With harmonic transition-state theory on optB88-vdW//rev-vdW-DF2, we obtain for the surface reaction Si2H6_ads + F_ads → SiH3SiH2_ads + HF_ads on Ru/Si-terminated CsCl-structure RuSi(110) (remark: the same calculation in rev-vdW-DF2 missed its lab check on barriers; an adsorbate has partly split) a log10 of the site-normalized forward rate constant in s⁻¹ at unit coverages, 200 °C of -2.0, a log10 of the site-normalized forward rate constant in s⁻¹ at unit coverages, 300 °C of 0.7 and a log10 of the site-normalized forward rate constant in s⁻¹ at unit coverages, 400 °C of 2.6. Calculations on the reaction Al(CH3CH(CH2)CH3)2(EtCp)* → Al(CH3CH(CH2)CH3)(EtCp)* + CH3CH(CH2)CH3* on Al/Ir-terminated IrAl(110) with harmonic transition-state theory on RPBE//rev-vdW-DF2 (remark: only an estimate, as no saddle converged) yield a log10 of the forward rate constant in s⁻¹ at 200 °C of 8.7, a log10 of the forward rate constant in s⁻¹ at 300 °C of 9.5, a log10 of the forward rate constant in s⁻¹ at 400 °C of 10.1, a lg(k_rev/s⁻¹) at 300 °C, site-normalised, unit coverages of 2.4 and a log10 γ at 300 °C, γ = reaction probability per gas-surface collision of -7.6. With harmonic transition-state theory on r2SCAN+rVV10//rev-vdW-DF2, we obtain for the dissociation of SiIN(C(CH3)(NCH3))(CH3)* into Me-amd* and SiI* on the Si-terminated (011) surface of MnP-type RhSi (axes b < a < c) (Me-amd: N,N'-dimethylacetamidinate) (remark: the same calculation in rev-vdW-DF2 missed its lab check on barriers) a log10 of the forward rate constant in s⁻¹ at 200 °C of 5.3, a log10 of the forward rate constant in s⁻¹ at 300 °C of 6.7 and a log10 of the forward rate constant in s⁻¹ at 400 °C of 7.6. Calculations on the reaction AlH(Cp)* → AlH* + (Cp)* on Al/Co-terminated CoAl(110) with harmonic transition-state theory on rev-vdW-DF2 (remark: this method missed its lab check on barriers) yield a log10 of the forward rate constant in s⁻¹ at 200 °C of 5.6, a log10 of the forward rate constant in s⁻¹ at 300 °C of 7.0, a log10 of the forward rate constant in s⁻¹ at 400 °C of 8.0 and a lg(k_rev/s⁻¹) at 300 °C, site-normalised, unit coverages of 8.3. Calculations on the loss of one H atom from adsorbed Hf(NH)I to the Hf/N-terminated HfN(100) surface, leaving HfNI* and H* with harmonic transition-state theory on optB88-vdW//rev-vdW-DF2 (remark: the same calculation in rev-vdW-DF2 missed its lab check on barriers; the program warned about an electronic state; the barrier may be too low, as DFT didn't follow the whole path) yield a log10 of the forward rate constant in s⁻¹ at 200 °C of 2.1, a log10 of the forward rate constant in s⁻¹ at 300 °C of 4.0, a log10 of the forward rate constant in s⁻¹ at 400 °C of 5.3 and a lg(k_rev/s⁻¹) at 300 °C, site-normalised, unit coverages of 5.9. Calculations on the Ir(CH2CHCH2)2(CH2CCH2)* fragmentation step giving Ir(CH2CHCH2)2* + CH2CCH2* on an Ir(211) slab with harmonic transition-state theory on optB88-vdW//rev-vdW-DF2 (remark: the same calculation in rev-vdW-DF2 missed its lab check on barriers) yield a log10 of the forward rate constant in s⁻¹ at 200 °C of 12.0, a log10 of the forward rate constant in s⁻¹ at 300 °C of 12.2, a log10 of the forward rate constant in s⁻¹ at 400 °C of 12.3 and a lg(k_rev/s⁻¹) at 300 °C, site-normalised, unit coverages of 7.9. With harmonic transition-state theory on optB88-vdW//rev-vdW-DF2, we obtain for the elementary step OH* → H* + O* over the silicon-terminated (10-11) facet of hexagonal MoSi2 (remark: the same calculation in rev-vdW-DF2 missed its lab check on barriers) a log10 of the forward rate constant in s⁻¹ at 200 °C of 5.4, a log10 of the forward rate constant in s⁻¹ at 300 °C of 6.8, a log10 of the forward rate constant in s⁻¹ at 400 °C of 7.7 and a lg(k_rev/s⁻¹) at 300 °C, site-normalised, unit coverages of 3.3. Calculations on the reaction AlI* → Al* + I* on Al-terminated θ-CuAl2(001) with harmonic transition-state theory on rev-vdW-DF2 (remark: this method missed its lab check on barriers) yield a log10 of the forward rate constant in s⁻¹ at 200 °C of 11.4, a log10 of the forward rate constant in s⁻¹ at 300 °C of 11.5, a log10 of the forward rate constant in s⁻¹ at 400 °C of 11.6, a lg(k_rev/s⁻¹) at 300 °C, site-normalised, unit coverages of 9.6 and a log10 γ at 300 °C, γ = reaction probability per gas-surface collision of 0.0. Calculations on the reaction MoH(Cp)* → MoH* + (Cp)* on Mo(321) with harmonic transition-state theory on r2SCAN+rVV10//rev-vdW-DF2 (remark: the same calculation in rev-vdW-DF2 missed its lab check on barriers; only an estimate, as no saddle converged) yield a log10 of the forward rate constant in s⁻¹ at 200 °C of -2.4, a log10 of the forward rate constant in s⁻¹ at 300 °C of 0.3, a log10 of the forward rate constant in s⁻¹ at 400 °C of 2.2 and a lg(k_rev/s⁻¹) at 300 °C, site-normalised, unit coverages of -1.1. Calculations on C2H5(ads) → CH3(ads) + CH2(ads) on C49-TiSi2(021) (Si termination, a < c < b) with harmonic transition-state theory on rev-vdW-DF2 (remark: this method missed its lab check on barriers) yield a log10 of the forward rate constant in s⁻¹ at 200 °C of -7.5, a log10 of the forward rate constant in s⁻¹ at 300 °C of -3.8, a log10 of the forward rate constant in s⁻¹ at 400 °C of -1.2 and a lg(k_rev/s⁻¹) at 300 °C, site-normalised, unit coverages of -5.0. Calculations on the step MoI2* + H* → MoI* + HI* on Mo3Si(110) with Si termination with harmonic transition-state theory on rev-vdW-DF2 (remark: this method missed its lab check on barriers; probably too high; only an estimate, as no saddle converged) yield a log10 of the site-normalized forward rate constant in s⁻¹ at unit coverages, 200 °C of -3.5, a log10 of the site-normalized forward rate constant in s⁻¹ at unit coverages, 300 °C of -0.2, a log10 of the site-normalized forward rate constant in s⁻¹ at unit coverages, 400 °C of 2.1 and a lg(k_rev/s⁻¹) at 300 °C, site-normalised, unit coverages of 11.4. With harmonic transition-state theory on RPBE//rev-vdW-DF2, we obtain for the surface reaction SiI2N(C(CH3)(NCH3))(CH3)(ads) → SiIN(C(CH3)(NCH3))(CH3)(ads) + I(ads) on NiSi(111) (Ni/Si termination) a log10 of the forward rate constant in s⁻¹ at 200 °C of 11.1, a log10 of the forward rate constant in s⁻¹ at 300 °C of 11.3, a log10 of the forward rate constant in s⁻¹ at 400 °C of 11.5 and a lg(k_rev/s⁻¹) at 300 °C, site-normalised, unit coverages of 3.1. Calculations on the surface reaction cyclo[C(CH2)CHCHCHCH](ads) → cyclo[C(CH)CHCHCHCH](ads) + H(ads) on Ru(0001) with harmonic transition-state theory on r2SCAN+rVV10//rev-vdW-DF2 (remark: the same calculation in rev-vdW-DF2 missed its lab check on barriers) yield a log10 of the forward rate constant in s⁻¹ at 200 °C of 7.2, a log10 of the forward rate constant in s⁻¹ at 300 °C of 8.3, a log10 of the forward rate constant in s⁻¹ at 400 °C of 9.0, a lg(k_rev/s⁻¹) at 300 °C, site-normalised, unit coverages of 7.7 and a log10 γ at 300 °C, γ = reaction probability per gas-surface collision of 0.0. Calculations on the loss of one H atom from adsorbed AlH2(CH3) to the Al/Sc-terminated Al3Sc(111) surface, leaving AlH(CH3)* and H* with harmonic transition-state theory on optB88-vdW//rev-vdW-DF2 (remark: the same calculation in rev-vdW-DF2 missed its lab check on barriers) yield a log10 of the forward rate constant in s⁻¹ at 200 °C of 13.0, a log10 of the forward rate constant in s⁻¹ at 300 °C of 13.0, a log10 of the forward rate constant in s⁻¹ at 400 °C of 13.0, a lg(k_rev/s⁻¹) at 300 °C, site-normalised, unit coverages of 10.0 and a log10 γ at 300 °C, γ = reaction probability per gas-surface collision of 0.0. With harmonic transition-state theory on RPBE//rev-vdW-DF2, we obtain for the reaction SiHBr2* → SiHBr* + Br* on Si-terminated ZrSi2(021) (axes c < a < b) a log10 of the forward rate constant in s⁻¹ at 200 °C of 6.6, a log10 of the forward rate constant in s⁻¹ at 300 °C of 7.7, a log10 of the forward rate constant in s⁻¹ at 400 °C of 8.5 and a lg(k_rev/s⁻¹) at 300 °C, site-normalised, unit coverages of 1.5. With harmonic transition-state theory on optB88-vdW//rev-vdW-DF2, we obtain for the surface reaction Ta(NH2)F(a) → Ta(NH2)(a) + F(a) on the N termination of ε-TaN(10-11) (remark: the same calculation in rev-vdW-DF2 missed its lab check on barriers) a log10 of the forward rate constant in s⁻¹ at 200 °C of 2.3, a log10 of the forward rate constant in s⁻¹ at 300 °C of 4.1, a log10 of the forward rate constant in s⁻¹ at 400 °C of 5.3 and a lg(k_rev/s⁻¹) at 300 °C, site-normalised, unit coverages of 7.4. With harmonic transition-state theory on RPBE//rev-vdW-DF2, we obtain for splitting of CHCHCHC* into C2H2* + CHC* on the mixed aluminum/rhodium-terminated RhAl(110) surface (remark: a much lower path may exist) a log10 of the forward rate constant in s⁻¹ at 200 °C of -2.8, a log10 of the forward rate constant in s⁻¹ at 300 °C of 0.0, a log10 of the forward rate constant in s⁻¹ at 400 °C of 2.0 and a lg(k_rev/s⁻¹) at 300 °C, site-normalised, unit coverages of -0.3. Calculations on WOCl4* dissociation to WCl4* + O* at the (110) surface of tungsten with harmonic transition-state theory on RPBE//rev-vdW-DF2 (remark: it probably has a faster way to split) yield a log10 of the forward rate constant in s⁻¹ at 200 °C of 11.8, a log10 of the forward rate constant in s⁻¹ at 300 °C of 11.9, a log10 of the forward rate constant in s⁻¹ at 400 °C of 12.0, a lg(k_rev/s⁻¹) at 300 °C, site-normalised, unit coverages of 3.8 and a log10 γ at 300 °C, γ = reaction probability per gas-surface collision of 0.0. Calculations on the reaction C2H4* → CH2CH* + H* on Al-terminated γ-TiAl(110) with harmonic transition-state theory on rev-vdW-DF2 (remark: this method missed its lab check on barriers) yield a log10 of the forward rate constant in s⁻¹ at 200 °C of 10.7, a log10 of the forward rate constant in s⁻¹ at 300 °C of 11.1, a log10 of the forward rate constant in s⁻¹ at 400 °C of 11.4, a lg(k_rev/s⁻¹) at 300 °C, site-normalised, unit coverages of 3.7 and a log10 γ at 300 °C, γ = reaction probability per gas-surface collision of -3.3. With harmonic transition-state theory on RPBE//rev-vdW-DF2, we obtain for the reaction CCCCC* → CCC* + C2* on Si-terminated NiSi2(111) (remark: the surface itself rearranges) a log10 of the forward rate constant in s⁻¹ at 200 °C of 0.4, a log10 of the forward rate constant in s⁻¹ at 300 °C of 2.4, a log10 of the forward rate constant in s⁻¹ at 400 °C of 3.8 and a lg(k_rev/s⁻¹) at 300 °C, site-normalised, unit coverages of 6.9. With harmonic transition-state theory on RPBE//rev-vdW-DF2, we obtain for the reaction Pt(MeCp)(CH3)* → Pt(CH3)* + (MeCp)* on Si-terminated PtSi(011) (axes b < a < c) (remark: the saddle has no imaginary mode on a rigid slab) a log10 of the forward rate constant in s⁻¹ at 200 °C of 11.5, a log10 of the forward rate constant in s⁻¹ at 300 °C of 11.8, a log10 of the forward rate constant in s⁻¹ at 400 °C of 12.0 and a lg(k_rev/s⁻¹) at 300 °C, site-normalised, unit coverages of 5.5. With harmonic transition-state theory on optB88-vdW//rev-vdW-DF2, we obtain for dissociation of adsorbed Rh(C2H4) into Rh* and C2H4* on Rh(111) (remark: the same calculation in rev-vdW-DF2 missed its lab check on barriers) a log10 of the forward rate constant in s⁻¹ at 200 °C of 6.8, a log10 of the forward rate constant in s⁻¹ at 300 °C of 7.7, a log10 of the forward rate constant in s⁻¹ at 400 °C of 8.3 and a lg(k_rev/s⁻¹) at 300 °C, site-normalised, unit coverages of 10.8. With harmonic transition-state theory on r2SCAN+rVV10//rev-vdW-DF2, we obtain for the reaction Mo((CH3)3CN)(N(CH3)2)2* → Mo(N(CH3)2)2* + (CH3)3CN* on Mo/N-terminated β-Mo2N(001) (remark: the same calculation in rev-vdW-DF2 missed its lab check on barriers; the program warned about an electronic state; the barrier may be too low, as DFT didn't follow the whole path) a log10 of the forward rate constant in s⁻¹ at 200 °C of 0.0, a log10 of the forward rate constant in s⁻¹ at 300 °C of 2.3, a log10 of the forward rate constant in s⁻¹ at 400 °C of 3.9 and a lg(k_rev/s⁻¹) at 300 °C, site-normalised, unit coverages of 3.2. Calculations on CH3CH2C(O)CCHCHCH* dissociation to CH3CH2C(O)CCHCHC* + H* at the (0001) surface of cobalt with harmonic transition-state theory on RPBE//rev-vdW-DF2 yield a log10 of the forward rate constant in s⁻¹ at 200 °C of 8.9, a log10 of the forward rate constant in s⁻¹ at 300 °C of 9.7, a log10 of the forward rate constant in s⁻¹ at 400 °C of 10.3 and a lg(k_rev/s⁻¹) at 300 °C, site-normalised, unit coverages of 8.6. Calculations on the reaction HCl* + O* → OH* + Cl* on Al/Ni-terminated NiAl(110) with harmonic transition-state theory on optB88-vdW//rev-vdW-DF2 (remark: the same calculation in rev-vdW-DF2 missed its lab check on barriers; a lower minimum lies just before the saddle) yield a log10 of the site-normalized forward rate constant in s⁻¹ at unit coverages, 200 °C of 12.1, a log10 of the site-normalized forward rate constant in s⁻¹ at unit coverages, 300 °C of 12.0 and a log10 of the site-normalized forward rate constant in s⁻¹ at unit coverages, 400 °C of 11.9. Calculations on the conversion of Ir(CH2CHCH2)2* + H* into Ir(CH2CHCH2)* + CH3CHCH2* on the Si-terminated IrSi(011) slab (bulk cell with b < a < c) with harmonic transition-state theory on r2SCAN+rVV10//rev-vdW-DF2 (remark: the same calculation in rev-vdW-DF2 missed its lab check on barriers; the saddle is only one stage's, and another may be higher; DFT didn't follow the whole path) yield a log10 of the site-normalized forward rate constant in s⁻¹ at unit coverages, 200 °C of -0.1, a log10 of the site-normalized forward rate constant in s⁻¹ at unit coverages, 300 °C of 2.5, a log10 of the site-normalized forward rate constant in s⁻¹ at unit coverages, 400 °C of 4.3 and a lg(k_rev/s⁻¹) at 300 °C, site-normalised, unit coverages of -0.8. With harmonic transition-state theory on rev-vdW-DF2, we obtain for the reaction H2* + Cl* → HCl* + H* on Si-terminated TiSi(210) (axes b < c < a) (remark: this method missed its lab check on barriers) a log10 of the site-normalized forward rate constant in s⁻¹ at unit coverages, 200 °C of -1.1, a log10 of the site-normalized forward rate constant in s⁻¹ at unit coverages, 300 °C of 1.2, a log10 of the site-normalized forward rate constant in s⁻¹ at unit coverages, 400 °C of 2.9 and a lg(k_rev/s⁻¹) at 300 °C, site-normalised, unit coverages of 10.6. With harmonic transition-state theory on RPBE//rev-vdW-DF2, we obtain for CCN(ads) → CN(ads) + C(ads) on Al-terminated RuAl(100) a log10 of the forward rate constant in s⁻¹ at 200 °C of -6.0, a log10 of the forward rate constant in s⁻¹ at 300 °C of -2.6, a log10 of the forward rate constant in s⁻¹ at 400 °C of -0.2 and a lg(k_rev/s⁻¹) at 300 °C, site-normalised, unit coverages of -0.1. With harmonic transition-state theory on r2SCAN+rVV10//rev-vdW-DF2, we obtain for SiIN(C(CH3)(NCH(CH3)2))(CH(CH3)2)* → SiN(C(CH3)(NCH(CH3)2))(CH(CH3)2)* + I* on Si-terminated CoSi2(111) (remark: the same calculation in rev-vdW-DF2 missed its lab check on barriers) a log10 of the forward rate constant in s⁻¹ at 200 °C of 4.4, a log10 of the forward rate constant in s⁻¹ at 300 °C of 5.9, a log10 of the forward rate constant in s⁻¹ at 400 °C of 7.0 and a lg(k_rev/s⁻¹) at 300 °C, site-normalised, unit coverages of -2.1. Calculations on the reaction (EtCp)* → cyclo[C(CHCH3)CHCHCHCH]* + H* on Ni(111) with harmonic transition-state theory on optB88-vdW//rev-vdW-DF2 (remark: the same calculation in rev-vdW-DF2 missed its lab check on barriers) yield a log10 of the forward rate constant in s⁻¹ at 200 °C of 9.5, a log10 of the forward rate constant in s⁻¹ at 300 °C of 10.1, a log10 of the forward rate constant in s⁻¹ at 400 °C of 10.5 and a lg(k_rev/s⁻¹) at 300 °C, site-normalised, unit coverages of 7.2. Calculations on Cp(ads) → cyclo[CCHCHCHCH](ads) + H(ads) on the Si-terminated (10-12) surface of NbSi2 with harmonic transition-state theory on RPBE//rev-vdW-DF2 yield a log10 of the forward rate constant in s⁻¹ at 200 °C of 5.7, a log10 of the forward rate constant in s⁻¹ at 300 °C of 7.1 and a log10 of the forward rate constant in s⁻¹ at 400 °C of 8.1. Calculations on the CH2C(CH2)N* fragmentation step giving CH2CN* + CH2* on an Cu(111) slab with harmonic transition-state theory on optB88-vdW//rev-vdW-DF2 (remark: the same calculation in rev-vdW-DF2 missed its lab check on barriers) yield a log10 of the forward rate constant in s⁻¹ at 200 °C of 1.2, a log10 of the forward rate constant in s⁻¹ at 300 °C of 3.5, a log10 of the forward rate constant in s⁻¹ at 400 °C of 5.0 and a lg(k_rev/s⁻¹) at 300 °C, site-normalised, unit coverages of 7.2.